rutile TiO2, (100) film strained 50% of the way to the lattice of WO2, space group C2, the ideal rutile cell's axes, single domain at 0 K and fixed strain by GGA-PBEsol (remark: the same calculation in r2SCAN+rVV10 missed its lab check; undoped rutile TiO2 comes out much too soft) -> mean static dielectric constant ε_0 207, static relative permittivity along the film normal 136, static relative permittivity along the a axis 136, total (electronic + ionic) dielectric constant along b 205, c-axis static κ 280
layered h-AlN (constrained flat) with 12.5 cat.% Zn and charge-compensating nitrogen vacancies (4.17% of N sites), stress-free, Al42Zn6N46 SQS supercell, one configuration by GGA-PBEsol (remark: not checked against measurements) -> lattice parameter a 3.326 Å, lattice parameter c 4.175 Å
dried amorphous SiO2, with strained, exposed Si and 1.4 free OH per nm², Hf atom (in Br3Hf; bonded to 3 Br, and to 2 O of the surface) of reacted HfBr4 (split into Br3Hf (on O and Si) and Br (on Si)), coverage 0.69 per nm² by r²SCAN on r²SCAN+rVV10 geometries (remark: one small patch, and a learned potential made the glass; the surface is metastable, as it has a lower form; other products may be lower) -> ground-state QTAIM charge of Hf 2.44 e, Bader charge on Hf in the core-hole state, including the charge of the hole 2.46 e, number of electrons gained by the adsorbate on core-hole formation from Bader analysis, which overestimates the charge transfer 0.40
HCl* → Cl* + H* on Cl-precovered Ir(111) (6.8 Cl atoms/nm²), in-plane cell area 1.03 nm² by optB88-vdW//rev-vdW-DF2 (remark: the same calculation in rev-vdW-DF2 missed its lab check on clean surfaces' barriers; any barrier to entering the layer is left out) -> E_TS relative to the gas-phase reactant -0.25 eV
amorphous InGaZnO_x (In/Ga/Zn molar ratio 1/3/2), O atom (bonded to 1 In, 1 Ga and 1 Zn; 2.87 Å from the defect) at interstitial H (charge -1; as H on metal; nearest metals Zn at 1.6 Å, In at 2.1 Å, Ga at 2.4 Å, Ga at 3.1 Å and Ga at 3.2 Å) by r²SCAN (remark: not checked against measurements; a learned potential made the glass; usually not the lowest form at this charge; includes a lasting rearrangement of the glass; without the cell's charged background, about 0.2 eV higher per unit of positive charge; with the core hole its sign may differ) -> initial-state O 1s binding energy relative to the average for oxygen in the defect-free film -0.04 eV, initial-state O 1s core-level binding energy shift relative to the same atom in the defect-free structure 0.14 eV
amorphous InGaZnO_x (In/Ga/Zn molar ratio 4/2/3), Zn atom (neighbours O at 1.93, 1.97, 2.05 and 2.05 Å; nearest metal Ga at 3.16 Å; 2.48 Å from the defect) at interstitial H (charge +1; as a hydroxyl; nearest metals Zn at 2.4 Å, Zn at 2.5 Å, Zn at 2.6 Å, In at 2.8 Å and In at 3.6 Å) by LAK on r²SCAN geometries (remark: such values missed their lab check; a learned potential made the glass; includes a lasting rearrangement of the glass) -> ⁶⁷Zn quadrupole coupling C_Q (eQV_zz/h) -10.9 MHz, asymmetry parameter η of the electric field gradient tensor 0.79
the reaction Hdmap* → dmap* + H* on Ni/Si-terminated NiSi(010) (axes b < a < c), Hdmap: 1-dimethylamino-2-propanol, dmap: 1-dimethylamino-2-propoxide by RPBE//rev-vdW-DF2 (remark: not checked against measurements) -> reaction energy E_rxn, non-interacting separate adsorbates -1.05 eV
CoSi2 in Fm-3m, free-standing 1.23 nm thick (111) film, 12 atomic layers, both faces Si-terminated and cut 0.77 Å above the next Co layer, 300 K, current along [10-1], by projection on atomic spheres by r²SCAN -> relative contribution of atomic layer 1 from the top (silicon) to the ballistic conductance 4.1 %, relative contribution of atomic layer 2 from the top (cobalt) to the ballistic conductance 21.2 %, relative contribution of atomic layer 3 from the top (silicon) to the ballistic conductance 2.9 %, relative contribution of atomic layer 4 from the top (silicon) to the ballistic conductance 2.2 %, relative contribution of atomic layer 5 from the top (cobalt) to the ballistic conductance 17.3 %, relative contribution of atomic layer 6 from the top (silicon) to the ballistic conductance 2.4 %